Calculated properties

Task: estimate the r2SCAN result for Sr2BiVO6 in Cmc21.
Answer: net moment 0.00 μB/atom

Task: estimate the r2SCAN result for Th2C2Te in C2/c.
Answer: net moment 0.00 μB/atom

Q: What does r2SCAN give for the (131) surface of Na3Ca2SbS6 in C2/m?
A: The ionization energy is 5.37 eV.

Task: estimate the r2SCAN result for Tl3(CO3)F in P63/m.
Answer: net moment 0.00 μB/atom

Q: What does r2SCAN give for BiGa7Si8O28 in P1?
A: The bulk modulus is 118 GPa.

Task: estimate the r2SCAN result for Cs2MgTe2 in Ibam.
Answer: density 3.97 g/cm³, energy above competing phases -35 meV/atom and cohesive energy 2.82 eV/atom

Q: What does HSEsol give for Bi2NiO6 in P42/mnm?
A: The largest atomic moment is 1.70 μB, the magnetisation is 0.00 T and the lead of parallel spins over the best other order is -10 meV per magnetic atom.

Task: estimate the r2SCAN result for Sc2AsTe in R-3m.
Answer: energy of formation -1.51 eV/atom